calcium yttrium sulfide (CaYS₂) [P4/mmm, no. 123] | DFT-r2SCAN | elastic Debye temperature 449.8 K
Ra₂YSbO₆ [Fm3̄m, no. 225] | DFT-r2SCAN | elastic Debye temperature 430.0 K